Simulation summary

| crystal | space group | system | method | remark | result | lab value |
|---|---|---|---|---|---|---|
| MnNiZn2(110) surface | P4/mmm | d_slab = 5.6 Å | LDA | - | density of states within about 0.2 eV of the Fermi level 0.621 states/eV per atom; spin polarisation near the Fermi level -24.00 %; largest spin moment on one atom 3.078 μB | - |
| titanium monosulphide (TiS) | P-6m2 | (11-20)-oriented surface, d_slab = 9.8 Å | optB88-vdW | - | density of states within about 0.2 eV of the Fermi level 0.721 states/eV per atom | - |
| AgIn | - | (100) film, about 7 Å thick (on the ordered crystal's own axes) | WC | - | density of states within about 0.2 eV of the Fermi level 0.399 states/eV per atom | - |
| FeLaSi | P4/nmm | - | r2SCAN | - | density of states within about 0.2 eV of the Fermi level 0.905 states/eV per atom | - |
| ordered Mg0.75Cd0.25(111) surface | Pm-3m | d_slab = 12.5 Å | r2SCAN | doubtful | density of states within about 0.2 eV of the Fermi level 0.413 states/eV per atom | - |
| WGeSi | I4mm | (110) surface, 9.3 Å film | PBE | - | density of states within about 0.2 eV of the Fermi level 0.597 states/eV per atom | - |
| ordered ZrSi0.5Ge0.5(100) surface | Pmn2_1 | d_slab = 7.6 Å | PBE | - | density of states within about 0.2 eV of the Fermi level 0.495 states/eV per atom | - |
| AlCu | P4/mmm | - | PBEsol | - | density of states within about 0.2 eV of the Fermi level 0.309 states/eV per atom; mean Fermi velocity 9.537 10⁵ m/s | - |
| rock-salt tantalum(IV) carbide(110) surface | Fm-3m | d_slab = 6.3 Å | r²SCAN+rVV10 | - | density of states within about 0.2 eV of the Fermi level 0.361 states/eV per atom | - |
| orthorhombic PtSi | Pnma | - | LDA | - | density of states within about 0.2 eV of the Fermi level 0.223 states/eV per atom | - |
| CoFe4(100) surface | C2/m | d_slab = 3.5 Å | LDA | doubtful | density of states within about 0.2 eV of the Fermi level 2.042 states/eV per atom | - |
| MnP-type iron(III) phosphide | Pnma | - | r2SCAN | not the ground state | density of states within about 0.2 eV of the Fermi level 0.270 states/eV per atom; spin polarisation near the Fermi level -31.68 %; largest spin moment on one atom 0.520 μB | ordered moment = 0.46 μB (for Fe, 4.2 K, Fe I site) |
| Al2GaP4Sc | P4/mmm | - | WC | - | density of states within about 0.2 eV of the Fermi level 0.286 states/eV per atom | - |
| manganese disilicide (MnSi2) | I4/mcm | (101)-oriented surface, d_slab = 9.0 Å | r2SCAN | doubtful | density of states within about 0.2 eV of the Fermi level 0.675 states/eV per atom | - |
| HfZr4N5 | Immm | (010) surface, 9.1 Å film | PBEsol | doubtful | density of states within about 0.2 eV of the Fermi level 0.469 states/eV per atom | - |
| BBeTi | P-6m2 | - | PBE | - | density of states within about 0.2 eV of the Fermi level 0.400 states/eV per atom; mean Fermi velocity 4.788 10⁵ m/s | - |